Calculated properties

r2SCAN gives amorphous In₀.₃₉Ga₀.₂₆Sn₀.₂₆Al₀.₀₉O₁.₆₃ (remark: a learned potential made the glass) a static dielectric constant of 14.1.
r2SCAN gives amorphous Hf₀.₅₁Zr₀.₂₅Si₀.₁₂Ta₀.₁₂O₂.₀₆ (remark: a learned potential made the glass) a static dielectric constant of 18.5.
r2SCAN predicts that amorphous Si66Ca34 oxynitride with 19% N (remark: a learned potential made the glass) has a static dielectric constant of 8.47.
r2SCAN predicts that amorphous Si85Ca15 oxynitride with 52% N (remark: a learned potential made the glass) has a static dielectric constant of 8.51.
r2SCAN predicts that amorphous Hf73Nb18Al9 oxide (remark: a learned potential made the glass) has a static dielectric constant of 19.4.
r2SCAN predicts that amorphous Se₀.₃₅Ga₀.₂₈Ge₀.₂₂Te₀.₁₅ (remark: a learned potential made the glass) has a static dielectric constant of 16.8.
r2SCAN gives amorphous silicon magnesium boron oxynitride (Mg/(Si+Mg+B) = 0.22, B/(Si+Mg+B) = 0.12, N/(N+O) = 0.43) (remark: a learned potential made the glass) a static dielectric constant of 7.19.
r2SCAN gives amorphous Hf81Si19 oxide (remark: a learned potential made the glass) a static dielectric constant of 15.5.
r2SCAN predicts that amorphous Si₀.₅₆N₀.₃₉O₀.₀₅ (ρ = 2.488 g/cm³) (remark: a learned potential made the glass) has a static dielectric constant of 10.5.
r2SCAN predicts that amorphous Al38Si26Y24Hf12 oxide (remark: a learned potential made the glass) has a static dielectric constant of 11.0.
r2SCAN gives amorphous InSnOx (In:Sn = 63:37) (remark: a learned potential made the glass) a static dielectric constant of 16.2.
r2SCAN gives amorphous Y49Zr30Hf21 oxide (remark: a learned potential made the glass) a static dielectric constant of 20.3.
r2SCAN predicts that amorphous hafnium strontium silicon oxynitride (Sr/(Hf+Sr+Si) = 0.09, Si/(Hf+Sr+Si) = 0.08, N/(N+O) = 0.47) (remark: a learned potential made the glass) has a static dielectric constant of 21.3.
r2SCAN gives amorphous Zn₀.₈Mg₀.₁₁Ga₀.₀₉O₁.₀₅ (remark: a learned potential made the glass) a static dielectric constant of 11.5.
r2SCAN predicts that amorphous Ta₀.₇₂Ti₀.₂₈O₂.₃₆ (remark: a learned potential made the glass) has a static dielectric constant of 20.4.
r2SCAN predicts that amorphous Al₀.₆La₀.₂₉Si₀.₁₁O₁.₅₅ (remark: a learned potential made the glass) has a static dielectric constant of 11.7.
r2SCAN predicts that amorphous SiN (atomic ratio Si:N = 70:30, ρ = 2.555 g/cm³) (remark: a learned potential made the glass) has a static dielectric constant of 13.1.
r2SCAN predicts that amorphous Ca50Si50 oxide (remark: a learned potential made the glass) has a static dielectric constant of 8.79.
r2SCAN gives amorphous Hf₀.₆₃Zr₀.₃Ti₀.₀₇Ox (remark: a learned potential made the glass) a static dielectric constant of 19.9.
r2SCAN predicts that amorphous hafnium lanthanum yttrium oxynitride (La/(Hf+La+Y) = 0.1, Y/(Hf+La+Y) = 0.08, N/(N+O) = 0.32) (remark: a learned potential made the glass) has a static dielectric constant of 21.7.
r2SCAN predicts that amorphous Si44N34H14O8 at 2.745 g/cm³ (remark: a learned potential made the glass) has a static dielectric constant of 9.13.
r2SCAN gives amorphous Ta₀.₅₄Si₀.₄₆O₂.₂₇ (remark: a learned potential made the glass) a static dielectric constant of 8.83.
r2SCAN gives amorphous Zr39La31Al30 oxide (remark: a learned potential made the glass) a static dielectric constant of 18.9.
r2SCAN predicts that amorphous silicon calcium boron oxynitride (Ca/(Si+Ca+B) = 0.36, B/(Si+Ca+B) = 0.12, N/(N+O) = 0.42) (remark: a learned potential made the glass) has a static dielectric constant of 9.54.